DFT results

RuCl2(CO) on the (0001) surface of ruthenium precovered with 9.8 oxygen atoms per nm², supercell area of 1.02 nm² / rev-vdW-DF2 (remark: the layer rearranges into a higher form than its reference, and a lower one may exist) / shortest bond from adsorbate Ru to surface Ru 2.50 Å / shortest bond from adsorbate Cl to surface Ru 2.43 Å / Ru-C bond length within the adsorbate 1.85 Å / C-O bond length within the adsorbate 1.15 Å / longest Ru-Cl bond length within the adsorbate 2.36 Å